CaLa$_{2}$CBi [#123] was studied in r2SCAN+rVV10, where its 5d orbital population per La atom (occupied states) equals 2.1, its 4f orbital population per La atom (occupied states) equals 0.2, its barycentre of the filled part of the La 4f band referenced to the Fermi energy equals -1.65 eV, its 2p orbital population per C atom (occupied states) equals 3.4, its barycentre of the filled part of the C 2p band referenced to the Fermi energy equals -1.94 eV and its 6s orbital population per Bi atom (occupied states) equals 1.7.

ZnAg$_{2}$ [#139] was studied in DFT-r2SCAN, where its 4d orbital population per Ag atom (occupied states) equals 9.9, its barycentre of the filled part of the Ag 4d band referenced to the Fermi energy equals -5.10 eV, its 3d orbital population per Zn atom (occupied states) equals 10 and its barycentre of the filled part of the Zn 3d band referenced to the Fermi energy equals -7.80 eV.

PuCe$_{2}$Cs$_{2}$Se$_{6}$ [#12] was studied in r2SCAN+rVV10, where its 5f orbital population per Pu atom (occupied states) equals 5.1, its barycentre of the filled part of the Pu 5f band referenced to the Fermi energy equals -1.22 eV, its 4p orbital population per Se atom (occupied states) equals 4.6 and its barycentre of the filled part of the Se 4p band referenced to the Fermi energy equals -2.18 eV.

Within r2SCAN+rVV10, C$_{24}$H$_{12}$B$_{2}$N$_{4}$S$_{4}$ [#2] is found to have a 2p orbital population per N atom (occupied states) of 3.5, a N 2p-band center vs. VBM (occupied states) of -3.84 eV, a 3p orbital population per S atom (occupied states) of 4.0 and a S 3p-band center vs. VBM (occupied states) of -3.07 eV.

Within r2SCAN+U, Fe$_{3}$Sr$_{4}$O$_{10}$ [#2] is found to have a 3d orbital population per Fe atom (occupied states) of 5.7, a Fe 3d-band center vs. VBM (occupied states) of -5.77 eV, a 2p orbital population per O atom (occupied states) of 5.1 and an O 2p-band center vs. VBM (occupied states) of -2.52 eV.

C$_{11}$H$_{15}$N$_{3}$O$_{4}$S [#2] was studied in r2SCAN+rVV10, where its 2p orbital population per N atom (occupied states) equals 3.0, its N 2p-band center vs. VBM (occupied states) equals -4.83 eV, its 3p orbital population per S atom (occupied states) equals 1.6 and its S 3p-band center vs. VBM (occupied states) equals -6.84 eV.

Ba5Ca2 [I4/mmm] was studied in DFT-r2SCAN, where its 5p orbital population per Ba atom (occupied states) equals 6.0 and its barycentre of the filled part of the Ba 5p band referenced to the Fermi energy equals -14.65 eV.

C$_{15}$H$_{18}$NOP [#4] was studied in r2SCAN+rVV10, where its 2p orbital population per C atom (occupied states) equals 2.9, its C 2p-band center vs. VBM (occupied states) equals -5.24 eV, its 1s orbital population per H atom (occupied states) equals 0.7, its H 1s-band center vs. VBM (occupied states) equals -5.98 eV, its 3p orbital population per P atom (occupied states) equals 3.2 and its P 3p-band center vs. VBM (occupied states) equals -3.30 eV.

Within r2SCAN+rVV10, Y$_{2}$PbI$_{2}$ [#166] is found to have a 6s orbital population per Pb atom (occupied states) of 1.5, a Pb 6s-band center vs. VBM (occupied states) of -8.52 eV, a 6p orbital population per Pb atom (occupied states) of 3.3, a Pb 6p-band center vs. VBM (occupied states) of -1.42 eV, a 4d orbital population per Y atom (occupied states) of 1.9 and a 5p orbital population per I atom (occupied states) of 5.3.

ZrHf$_{2}$Sb [#63] was studied in DFT-r2SCAN, where its 5d orbital population per Hf atom (occupied states) equals 3.1, its barycentre of the filled part of the Hf 5d band referenced to the Fermi energy equals -1.83 eV, its 4d orbital population per Zr atom (occupied states) equals 3.2, its barycentre of the filled part of the Zr 4d band referenced to the Fermi energy equals -2.05 eV, its 5s orbital population per Sb atom (occupied states) equals 1.5 and its barycentre of the filled part of the Sb 5s band referenced to the Fermi energy equals -10.53 eV.

C6H13NO2 [P1] was studied in r2SCAN+rVV10, where its 2p orbital population per C atom (occupied states) equals 2.9, its C 2p-band center vs. VBM (occupied states) equals -4.12 eV, its 1s orbital population per H atom (occupied states) equals 0.7, its H 1s-band center vs. VBM (occupied states) equals -4.85 eV, its 2p orbital population per O atom (occupied states) equals 4.7 and its O 2p-band center vs. VBM (occupied states) equals -2.39 eV.

Pa$_{2}$GeAs$_{3}$ [#115] was studied in DFT-r2SCAN, where its 6d orbital population per Pa atom (occupied states) equals 3.0, its 5f orbital population per Pa atom (occupied states) equals 1.7, its barycentre of the filled part of the Pa 5f band referenced to the Fermi energy equals -1.45 eV, its 4s orbital population per Ge atom (occupied states) equals 1.4, its barycentre of the filled part of the Ge 4s band referenced to the Fermi energy equals -7.99 eV and its 4p orbital population per Ge atom (occupied states) equals 2.4.